Simulation summary

| formula | functional | a [Å] | observed |
|---|---|---|---|
| B1 LiH | r²SCANh | 4.002 | a = 4.093 Å (rock-salt) |